Computed values

compound & space group & case & method & remark & electron band mass [m_e] \\
\hline
ordered In0.5Ga0.5S0.5Se0.5 & Cm & ultrathin sheet, layer number N = 1 & r²SCAN+D3(BJ) & - & 0.31 \\
NiBe3Mg3O8 & C2/m & - & AK13 & doubtful & 1.29 \\
Cu3AgAl4O8 & R-3m & - & DFT-r2SCAN & - & 0.67 \\
BiLaO3 & Pnma & - & BEEF-vdW & doubtful & 1.05 \\
Sn3S4Se2 & C2/m & - & DFT (LDA) & doubtful & 0.36 \\
Mg2Cd3S2Se3 & Cm & - & PBEsol+D3(BJ) & - & 0.14 \\
Cs4Ba2Cl4IBr3 & Amm2 & - & DFT-PBEsol & - & 0.40 \\
Cs2NH5 & Cm & - & DFT-PBEsol & - & 0.87 \\
VGeO4 & I4_1md & - & MGGAC & doubtful & 2.73 \\
Pb2CdO2I2 & C2/m & sheet, 1 layer & HISS & - & 0.40 \\
Ba6SbAsCl2Br4 & I4/mmm & - & GLLB-SC & - & 0.45 \\
In2Se2S3 & C2/m & - & MS-PBEl & - & 0.25 \\
ordered TlOCl0.5Br0.5 & Pmm2 & ultrathin sheet, 3-layer & r²SCAN+D3(BJ) & - & 0.28 \\
Lu3Y2LaN6 & C2/m & - & TASK & doubtful & 0.25 \\
MgBaAsH & P3m1 & - & GLLB-SC & doubtful & 0.31 \\
AlLiS2 & I-42d & - & AM05 & - & 0.43 \\
ordered Ba0.5Ca1.5PdO3 & C2 & - & DFT-PBEsol & doubtful & 0.99 \\
Sr2PbB3P3O15 & C2 & - & DFT-r2SCAN & doubtful & 2.16 \\
InSbTe3 & Pnma & sheet, 2 layers & HISS & - & 0.31 \\
TlLaI & P-3m1 & - & EV93 & - & 0.92 \\
Be3MgTe4 & P-43m & - & DFT-PBEsol & - & 0.40 \\
ordered Sc0.6Ga0.2Al0.2N & Imm2 & - & DFT-r2SCAN & - & 0.38 \\
Ga2Cd4AgCuSe8 & Pm & - & DFT-r2SCAN & - & 0.09 \\
Cu3La3Mg3As5P & P31m & - & AM05 & - & 0.47 \\
AlSiS3 & P-31m & - & DFT-r2SCAN & - & 0.44 \\
MgBeC & F-43m & - & DFT-HSE06 & - & 0.28 \\
ordered LaBiO2I0.5Br1.5 & I4mm & - & r²SCAN+D3(BJ) & - & 0.29 \\
ordered Zn0.5Hg1.5V2O7 & C2 & - & DFT-PBEsol & - & 1.81 \\
MnS2O6F2 & P-3 & - & r²SCAN+D3(BJ) & doubtful & 4.80 \\
ordered AlSiTe0.5Se0.5 & P2/m & - & DFT (LDA) & doubtful & 0.40 \\
Al4CdAs4Se & R3m & - & DFT-r2SCAN & - & 0.34 \\
Ga2Al2PSb3 & Pmm2 & - & DFT-HSE06 & - & 0.15 \\